Simulation summary

formula; case; method; remark; gallium 2p3/2 core-electron binding energy shift (ΔCEBE) from the same level in the substrate [eV]
OH-terminated β-Ga₂O₃(010) with 5.8 terminal and 5.8 bridging hydroxyls per nm²; "surface Ga atom (bonded to 4 O, and to N of the adsorbate; 1.9 Å below the adsorbate-free surface's top heavy atom) beside the adsorbed product of the step OH* + NH3 → NH2* + H2O, surface coverage 0.73 nm⁻²"; HSE06 ΔSCF on r²SCAN+rVV10 geometries; "its lab check passed, but had no case like this; the product may have lower forms"; 0.01